Computed values

1. Zr$_{2}$VC(11$\bar{2}$0) surface (P6$_{3}$/mmc), 6.4 Å slab: PBEsol total magnetic moment per atom 0.0 μ_B/atom
2. CuTa$_{2}$O$_{6}$ (Imm2): r²SCAN+D3(BJ)-ATM total magnetic moment per atom 0.1 μ_B/atom
3. Mn$_{2}$TiS$_{4}$(110) surface (C2/m), 9.4 Å slab: r2SCAN total magnetic moment per atom 1.2 μ_B/atom
4. Fe$_{2}$Al$_{3}$(001) surface (I4/mmm), 14.2 Å slab: r2SCAN total magnetic moment per atom 0.0 μ_B/atom
5. Ba2UMnS2O4 (I4/mmm): PBEsol+SOC total magnetic moment per atom 0.5 μ_B/atom
6. ZrMnGe, (001) film, around 14 Å in thickness, indices relative to the ordered structure's axes, outermost Zr exchanged for Ta: r2SCAN total magnetic moment per atom 1.0 μ_B/atom
7. ScFeSi(100) surface (P4/nmm), 7.8 Å slab: r2SCAN (remark: doubtful) total magnetic moment per atom 0.1 μ_B/atom
8. Cu2NiO3 (Pmmn), (100) surface, 5.9 Å film: r2SCAN (remark: not the ground state) total magnetic moment per atom 0.5 μ_B/atom
9. UNI (P4/nmm): HISS total magnetic moment per atom 0.7 μ_B/atom
10. MnPt$_{2}$Cu$_{6}$ (C2/m): BEEF-vdW (remark: not the ground state) total magnetic moment per atom 0.4 μ_B/atom
11. FeCo2Al3 (P4/mmm), (110) surface, 6.0 Å film: GAM (remark: doubtful) total magnetic moment per atom 0.5 μ_B/atom
12. NiAgCu2 (R-3m), (11-20) surface, 7.9 Å film: HSE06 total magnetic moment per atom 0.2 μ_B/atom